Computed values

formula; space group; functional; result
double perovskite Sr2MgUO6; -; DFT-HSE06; calculated direct band gap 4.04 eV
CsTiI3; P63/mmc; r2SCAN+rVV10; calculated direct band gap 0.77 eV
cubic K2CaBeF6; Fm-3m, no. 225; r2SCAN0; "calculated direct band gap 10.91 eV; density 3.17 g/cm^3; ΔE vs. competing phases 161 meV atom⁻¹"
cubic Ba2LaNbO6; Fm-3m, no. 225; DFT-HSE06; calculated direct band gap 4.55 eV
TiMoF6; P21/c; r2SCAN+U; calculated direct band gap 1.49 eV
rhombohedral YbOCl (ytterbium oxychloride); R-3m, no. 166; r2SCAN+rVV10; calculated direct band gap 0.61 eV
tetragonal K2LiScSb2; P-4m2, no. 115; DFT-HSE06; calculated direct band gap 2.22 eV
tetragonal TlBaAlF6; P4/nmm, no. 129; DFT-r2SCAN; calculated direct band gap 5.57 eV